{"formula": "Ni3H2Se", "sg": "I4/mmm", "xc": "PBEsol", "density [g/cm³]": 7.24, "energy above competing phases [meV/atom]": 10, "states at Fermi level [per eV per atom]": 0.56}
{"formula": "(100) Ta3W4GeSi13 surface", "sg": "C2", "xc": "r2SCAN+rVV10", "surface energy [J/m²]": 2.36}
{"formula": "Nb3MoO8", "sg": "Cm", "xc": "r2SCAN+U", "net magnetic moment [μB per atom]": 0.00}
{"formula": "Ti3BeB4C", "sg": "P-6m2", "xc": "r2SCAN", "shear modulus [GPa]": 251, "Young's modulus [GPa]": 564}
{"formula": "Y4Ni3ZrO14", "sg": "Pmna", "xc": "r2SCAN+U", "share of the heat-carrying phonons' scattering that is by four-phonon collisions at 300 K by the Boltzmann equation in r2SCAN+U [%]": 13.8}
{"formula": "(110) α-MgAgSb surface", "xc": "r2SCAN", "remark": "perhaps lowered by a distortion", "surface energy [J/m²]": 0.52}
{"formula": "SrPd2Ge", "sg": "R-3m", "case": "(0001) surface", "xc": "r2SCAN", "surface energy [J/m²]": 0.95}
{"formula": "AgBe2BTe4", "sg": "I-42m", "xc": "r2SCAN", "volume [Å³ per atom]": 23.5}
{"formula": "Sm2Hf2O7", "sg": "Fd-3m", "xc": "r2SCAN", "bulk modulus [GPa]": 184}
{"formula": "(110) Ti2Ta2O9 surface", "sg": "Pmmn", "xc": "r2SCAN", "ionization potential [eV]": 7.41}
{"formula": "Sr3Ca3SnGeS8", "sg": "R3m", "xc": "HSE06", "calculated band gap [eV]": 1.61}
{"formula": "Mn4Fe8GeSi3", "sg": "R-3m", "xc": "r2SCAN+DMFT at 600 K with a fixed double counting, paramagnetic, from the conductivity under 0.5 eV", "plasma energy of the conductivity under 0.5 eV by DMFT [eV]": 2.76}
{"formula": "(0001) LiRu7N2 surface", "sg": "R3m", "xc": "r2SCAN", "surface energy [J/m²]": 1.28}
{"formula": "SrZn(CN2)2", "sg": "Pnma", "xc": "PBE0", "band gap by PBE0 [eV]": 5.14}
{"formula": "K3AgCO3", "sg": "P63/mmc", "xc": "r2SCAN", "remark": "the magnetic order is undecided", "net magnetic moment [μB per atom]": 0.07}
{"formula": "Zn2TeS", "sg": "Cm", "xc": "r2SCAN+rVV10", "net magnetic moment [μB per atom]": 0.00}